Calculated properties

Ir3Si in I4/mcm by HSE06 → DOS within ~0.2 eV of E_F 0.407 states/eV per atom
Y3Co2Sn3 in C2/m by r²SCAN → DOS within ~0.2 eV of E_F 0.594 states/eV per atom
AgSn4 in P4/nbm by LDA (remark: doubtful) → DOS within ~0.2 eV of E_F 0.409 states/eV per atom
TaCo5Al4 in P4/mmm by HSE06 → DOS within ~0.2 eV of E_F 0.176 states/eV per atom
NbPt6Ni2, (100) film, about 11 Å thick (on the ordered crystal's own axes) by PBEsol → DOS within ~0.2 eV of E_F 0.925 states/eV per atom
LaBi3 in I4/mmm, (100) surface plane, 7.1 Å thick film by r²SCAN (remark: doubtful) → DOS within ~0.2 eV of E_F 0.572 states/eV per atom
Hf2CuZn6 in P-3m1 by r²SCAN+D3(BJ)-ATM+SOC → DOS within ~0.2 eV of E_F 0.571 states/eV per atom
AgCu9 in P4/mmm, (110) surface plane, 7.3 Å thick film by LDA → DOS within ~0.2 eV of E_F 0.342 states/eV per atom
RuIr5Ga4 in P4/mmm, (101) surface, 11.2 Å film by v2-sregTM → DOS within ~0.2 eV of E_F 0.603 states/eV per atom
Ti2ZnGe3 in Amm2, (010) surface plane, 5.5 Å thick film by HSE06 (remark: doubtful: the cells may differ in a second way, such as a distortion that only some of them made, so their differences needn't come from the stated change) → DOS within ~0.2 eV of E_F 0.562 states/eV per atom
CaScBi2 in R-3m by PBEsol → DOS within ~0.2 eV of E_F 0.484 states/eV per atom, average electron speed at the Fermi level 5.001 10⁵ m/s, c11 54.52 GPa, c12 33.45 GPa, c13 45.83 GPa, c33 58.36 GPa
Au5In2Sb2 in P-3m1 by HSE06 → DOS within ~0.2 eV of E_F 0.374 states/eV per atom